| Compound | Space group | System | Theory | Remark | Result | expt. |
|---|---|---|---|---|---|---|
| CsLi₂O₄TiTl | No. 1 | - | r2SCAN+rVV10 | - | surface area fraction of the dominant form on the equilibrium crystal shape 25 % | - |
| BeCl₁₂Zr₆ | No. 148 | - | r2SCAN+rVV10 | - | mean atomic volume 23 Å³ per atom | - |
| AsB₂P | No. 33 | - | r²SCAN | - | mean atomic volume 13 Å³ per atom | - |
| Nb5AlSb2 | I4/mcm | - | r²SCAN | - | ρ 8.30 g/cc; E_compound − E_competing phases 15 meV per atom; cohesion energy 5.48 eV/atom; density of states at the Fermi level 0.45 per eV per atom | - |
| metallic rhodium | No. 213 | - | r²SCAN | - | ρ 12.09 g/cc; E_compound − E_competing phases 189 meV per atom; cohesion energy 5.25 eV/atom; density of states at the Fermi level 1.70 per eV per atom | Rh (Fm-3m): density 12.44 g/cm³ (298 K), cohesive energy 5.752 eV per atom (sublimation energy) |
| Al₃Be₂Li₃S₁₀Zn₂(102) slab | No. 4 | - | r²SCAN | - | VBM depth below vacuum 6.4 eV | - |
| Hf8Te7 | I4mm | - | r2SCAN+D4 | the magnetic order is undecided | magnetization M 0.1 μB/atom | - |
| P₂₃Pd₁₈S₁₃(001) slab | No. 1 | slab: large | RPBE | - | RPBE-calculated hydrogen adsorption energy ΔE_H* -0.63 eV; RPBE-calculated sulfur adsorption energy ΔE_S* 0.76 eV; RPBE adsorption energy difference E_ads(H) − E_ads(S) -1.39 eV | - |
| C₃₇Si₃₅ | No. 156 | - | HSE06 | - | mean atomic volume 10 Å³ per atom | - |
| GeN₂Zr₄ | No. 63 | neutral vacancy on the nitrogen sublattice, in the nitrogen-rich limit | r²SCAN | - | E_form 3.9 eV | - |
| Li3InV2O8 | P4332 | - | r²SCAN | - | magnetization M 0.0 μB/atom | - |
| La | P4/mmm | - | r2SCAN+rVV10 | - | ρ 6.19 g/cc; E_compound − E_competing phases 48 meV per atom; cohesion energy 4.18 eV/atom; density of states at the Fermi level 1.25 per eV per atom | La (P63/mmc): cohesive energy 102 kcal/mol (heat of sublimation); La (hexagonal, P63/mmc): density 6.15 g/cm³ |